bilayer of α-In2Se3 (fourfold side up) on α-In2Se3 (fourfold side down) in AbBcA AcBbA stacking, at +2% biaxial strain, sites lettered from the bottom, anions in capitals
functional: HSE06-D3(BJ) on r²SCAN+rVV10 geometries
remark: not checked against measurements; sensitive to the layer spacing, which this method didn't relax
ΔE vs. AbBcA BaCcB stacking: 177.30 meV per unit cell